HSE06 predicts that the (10$\bar{1}$0) facet of Na3As-type sodium antimonide (thickness t = 9.2 Å) (remark: doubtful: the step to a band edge, which was taken from another method's bands, may not hold here) has a workfunction of 3.24 eV.